First-principles data

Compound	Symmetry	System	Functional	Theoretical width of the largest electronic gap close to E$_{F}$ [eV]	Theoretical energy of the lowest unoccupied state relative to the highest occupied state [eV]	Total spin magnetic moment of the cell [μB]	Maximum local spin moment [μB]	measured
cubic Y$_{2}$O$_{3}$	#206	gadolinium incorporated on the yttrium sublattice (Gd$_\text{Y}$) (site 2 of 2), on 1 of 16 sublattice sites	HSEsol	5.566	5.566	7	6.919	undoped Y2O3 (Ia-3): band gap 5.6 eV (approximate value)